| Formula | Space group | System | Method | Remark | Result |
|---|---|---|---|---|---|
| silicon | - | Te_{Si}-C_{i}, net spin 1 μB at charge +1 and 0 μB at charge 0 | HISS | such values missed their lab check | vertical emission energy for radiative electron capture at charge state +1 0.44 eV; vertical photoionisation energy for electron release from charge state 0 0.69 eV; Eem for hole capture at q = 0 (vertical, if radiative) 0.74 eV; vertical optical transition energy for hole ionization at q = +1 0.98 eV |
| monoclinic HfO2 | P21/c | Nb on Hf's site next to Si on Hf's site, net spin 1 μB at charge 0 and 2 μB at charge -1, in a metastable form at charge 0 | hybrid DFT (HSE06) | the host also self-traps holes; such energies were too low in their lab check | Eem for hole capture at q = -1 (vertical, if radiative) 3.45 eV; vertical optical transition energy for hole ionization at q = 0 5.22 eV |